Simulation summary

| Compound | Symmetry | Case | Theory | Remark | Result | observed |
|---|---|---|---|---|---|---|
| CaFePdSi₂ | I4̄m2 | - | PBEsol+DMFT | - | maximum long-time d-shell magnetic moment in the paramagnetic phase 0.420 Bohr magnetons; largest instantaneous d-electron local moment 1.782 Bohr magnetons; mass enhancement m*/m 1.364 | - |
| Ni7Si | Fm-3m | +2.4% uniaxial strain along [111], other dimensions held | SevenNet-l3i5 (machine-learned potential) | - | E(ε) − E(0) 6.014 meV atom⁻¹; axial stress under uniaxial loading (tensile positive) 7.298 GPa | - |
| Zr₄CuNi | I422 | - | PET-OMat-S (machine-learned potential) | - | shear modulus (VRH average) 16.58 GPa; E_VRH 47.44 GPa; single-crystal elastic constant C11 149.8 GPa; single-crystal elastic constant C12 110.7 GPa; single-crystal elastic constant C13 91.08 GPa; single-crystal elastic constant C33 144.3 GPa | - |
| YAsO₄ (yttrium arsenate) | P2₁/c | - | PBEsol | - | aggregate shear-wave velocity V_S 4.077 km/s; Debye temperature (elastic) 607.2 K | - |
| 15R-zinc(II) sulfide | - | - | r2SCAN | - | lowest zone-center optical phonon frequency (negative if imaginary) 49.48 cm-1; average high-frequency dielectric constant 5.412; mean long-wavelength refractive index 2.326; birefringence (n_e − n_o) 0.010 | ZnS (ZnS type): electronic permittivity = 5.07; ZnS (phase not stated): refractive index = 2.356 (Ag-activated); ZnS (wurtzite, P63mc): size of the birefringence = 0.004 (single crystal, at 1400 nm) |
| Sc₃Au₂Al₂Zn₂ | Cm | - | r2SCAN | - | cell volume per atom 18 Å³/atom | - |
| Cd₅SSeTe₃ | Cm | biaxially strained by +4.5% in the (001) plane | PBEsol | - | cell volume per atom 32 Å³/atom | - |
| CH₇F₅N₆O₂S | P1̄ | under 1 GPa pressure | CHGNet 0.3.0+D3(BJ) (machine-learned potential) | doubtful: it relaxed to a cell whose proportions differ from the given one's by over 8% | lowest zone-center optical phonon frequency (negative if imaginary) 49.75 cm-1 | - |
| Hf₂Zr₅C₃N₄ | R3m | under 4 GPa pressure | PBEsol | - | theoretical band gap 0.0 eV | - |
| BaP₂O₄H₄ | Ccce | -0.5% uniaxial strain parallel to [001] | r2SCAN+D4 | - | m_h* (harmonic average over directions) 1.511 m_0 | - |
| AlAsSe | P2₁/m | - | HSE06+D3 | - | cell volume per atom 27 Å³/atom | - |
| HfTiVTe₆ | P3m1 | biaxially strained by -0.8% in the (0001) plane | HSE06+D3(BJ) | - | maximum local spin moment 1.698 Bohr magnetons | - |